DFT results

## hydroxyl-covered monoclinic HfO2(-111) with OH densities of 2.3 nm⁻² (terminal) and 2.3 nm⁻² (bridging), O atom (bonded to C and Ti; one of 2 alike) of intact adsorbed Ti(OiPr)4, surface coverage 0.57 nm⁻²
r2SCAN on r2SCAN+rVV10 geometries results
ground-state Bader charge of O: -1.14 e
net Bader charge of the core-ionized oxygen atom, core-hole charge included: -0.70 e
screening electrons gained by the adsorbate with the core hole (Bader count, which overstates charge transfer): 0.20

## hydroxylated monoclinic ZrO2(-111) surface (4.5 bridging OH/nm²), O atom (bonded to C and Si, and to Zr of the surface; accepting an H bond from O) of intact adsorbed SiMe3(OEt), surface coverage 0.75 nm⁻²
r2SCAN on r2SCAN+rVV10 geometries results
remark: a bond of the surface opens
ground-state Bader charge of O: -1.38 e
net Bader charge of the core-ionized oxygen atom, core-hole charge included: -0.81 e
screening electrons gained by the adsorbate with the core hole (Bader count, which overstates charge transfer): 0.12